We ran r2SCAN meta-GGA on interstitial C near SiO2 on the (0001) and (000-1) faces of 4H-SiC (6.1 Å into the 4H-SiC from interface 2, the C face, (000-1), of 4H-SiC against SiO2, bonded to 1 C + 2 Si at charge +2, bonded to 4 Si at charge -2) (remark: one site in one model; a lower state of another sort isn't counted; the same calculation in HSE06 missed its lab check) and found that its transition level above valence band of 4H-SiC (+2/+1) is 0.48 eV.